Calculated properties

[r²SCAN] amorphous InGaZnO₄ with a low mass density of 5.53 g cm⁻³, Zn atom (bonded to 4 O; 3.45 Å from the defect) at an O vacancy holding one H (charge +1; as H on metal; the missing O was bonded to 1 Ga and 2 Zn; nearest metals Ga at 1.7 Å, Zn at 1.8 Å, Zn at 2.4 Å, Zn at 3.3 Å and Zn at 3.4 Å) (remark: such values missed their lab check; a learned potential made the glass): quadrupole coupling C_Q of ⁶⁷Zn = 32.2 MHz, field-gradient asymmetry η = 0.15
[HSE06-D3(BJ)//r²SCAN+rVV10] a-SiO₂ slab with 4.1 surface OH per nm², reaction [C2H3O2]* + Ru(C6H6)(chd) → [C2H3O2]Ru(C6H6)* + chd (Ru(C6H6)(chd) = (benzene)(1,3-cyclohexadiene)ruthenium) at a full inhibitor layer of acetic acid (bound by AcOH + OH* → C2H3O2* + H2O; 3.4 per nm²), less one molecule per cell,, 1.45 nm² cell (remark: not checked against measurements; from a constrained structure, not a true saddle; one patch of a glass that a learned potential made; the constraint may raise the top; the slab has a lower form; the true top may be higher): transition-state energy (relative to the separated reactants) = 2.54 eV, activation barrier (from the adsorbed state) = 3.34 eV
[r²SCAN on r²SCAN+rVV10 geometries] pristine (1̄11) facet of m-HfO₂, Si atom (in C6H16NSi; bonded to 2 H and N, and to O of the surface) of reacted SiH3(NiPr2) (split into C6H16NSi (on O) and H (on Hf)), coverage 0.76 per nm² (remark: other products may be lower): Bader charge of Si (ground state) = 2.89 e, Bader charge of Si (with the core hole, counting its charge) = 2.49 e, adsorbate's gain of Bader electrons with the core hole (which overstates the charge transfer) = 0.29
[RPBE//r²SCAN+rVV10] otherwise clean Si(001)-2×1, reaction CH2CH(CH3)2* → H* + CH2C(CH3)2(g) (β-hydride elimination; the group's β H atom goes to a surface Si atom that is two bonds from its site) at the two atoms of one dimer (Si-CH2CH(CH3)2 and Si-H), 2.36 nm² cell (remark: not checked against measurements; a state with two lone dangling bonds may have a lower, spin-polarized form): activation barrier = 1.25 eV, reverse barrier (from the adsorbed products) = 0.35 eV, overall barrier (largest rise from any state to a later one, desorption included) = 1.25 eV
[r²SCAN] C at the Σ13 (31-40)[0001] symmetric tilt grain boundary in hcp Ru, one solute atom per 0.83 nm² (remark: not checked against measurements; the host has moments that may be an artifact): free-surface segregation energy from an interstitial site in bulk Ru (negative if bound) (solute left where the cleavage finds it) = -1.24 eV